Computed values

We ran rev-vdW-DF2 on CH<sub>3</sub>OH* + F* -> CH<sub>3</sub>O* + HF* on Pt (111) and found that its length of the breaking O-H bond in the transition state is 2.36 Å, its H-F bond length in the transition state (forming bond) is 0.94 Å, its TS imaginary mode frequency with a frozen slab (absolute value) is 242 cm-1 and its q<sub>Bader</sub>(ads) at the TS is -0.36 e.
When the reaction CH3CH(CH3)OH* → CH3CH(CH3)O* + H* on Ru(0001) precovered with 1.3 dmpd per nm² (1.59 nm² cell, dmpd: 2,4-dimethylpentadienyl) is calculated with rev-vdW-DF2, the length of the breaking O-H bond in the transition state is 1.42 Å, the TS imaginary mode frequency with a frozen slab (absolute value) is 1160 cm-1, the q<sub>Bader</sub>(ads) at the TS is -0.40 e and the zero-point energy contribution to the forward activation barrier is -0.23 eV.
We ran rev-vdW-DF2 on the surface step H<sub>2</sub>O* + Cl* → HCl* + OH* on an Rh(211) slab carrying 5.6 preadsorbed Cl atoms per nm² (periodic surface cell of 1.07 square nanometres) and found that its length of the breaking O-H bond in the transition state is 2.39 Å, its H-Cl bond length in the transition state (forming bond) is 1.32 Å, its TS imaginary mode frequency with a frozen slab (absolute value) is 274 cm-1, its q<sub>Bader</sub>(ads) at the TS is -0.31 e and its zero-point energy contribution to the forward activation barrier is -0.10 eV.
We ran rev-vdW-DF2 on the surface reaction COH_ads → CO_ads + H_ads on HfN(100), Hf/N termination and found that its length of the breaking O-H bond in the transition state is 1.29 Å, its TS imaginary mode frequency with a frozen slab (absolute value) is 1456 cm-1, its q<sub>Bader</sub>(ads) at the TS is -0.88 e and its zero-point energy contribution to the forward activation barrier is -0.16 eV.